Calculated properties

BiCoLa$_4$Sb in #38 by DFT-r2SCAN -> v$_L$ (polycrystal) 2.998 km/s, polycrystalline shear wave velocity 1.409 km/s, elastic-constant Debye temperature T$_D$ 151.3 K
NaLa2TlSe3S in Pm by DFT-PBEsol -> v$_L$ (polycrystal) 3.434 km/s, polycrystalline shear wave velocity 1.905 km/s, elastic-constant Debye temperature T$_D$ 205.8 K
Al8N4AsP3 in Cm by SevenNet-l3i5 (machine-learned potential) -> v$_L$ (polycrystal) 6.986 km/s, polycrystalline shear wave velocity 3.623 km/s, elastic-constant Debye temperature T$_D$ 492.1 K
barium monosulfide (BaS) in #216 by AM05 -> v$_L$ (polycrystal) 3.308 km/s, polycrystalline shear wave velocity 1.137 km/s, elastic-constant Debye temperature T$_D$ 110.1 K
Co$_6$Mn$_5$Si in #71 by DFT-PBEsol -> v$_L$ (polycrystal) 6.881 km/s, polycrystalline shear wave velocity 3.835 km/s, elastic-constant Debye temperature T$_D$ 572.0 K
TaNbC in Pmc21 by DFT-PBEsol -> v$_L$ (polycrystal) 6.221 km/s, polycrystalline shear wave velocity 3.503 km/s, elastic-constant Debye temperature T$_D$ 485.2 K
InAl$_3$Cd$_2$O$_8$ in #166 by DFT-PBEsol -> v$_L$ (polycrystal) 6.651 km/s, polycrystalline shear wave velocity 3.384 km/s, elastic-constant Debye temperature T$_D$ 504.1 K
Li2AlGaTe4 in I-4 by DFT-PBEsol -> v$_L$ (polycrystal) 3.247 km/s, polycrystalline shear wave velocity 1.679 km/s, elastic-constant Debye temperature T$_D$ 181.2 K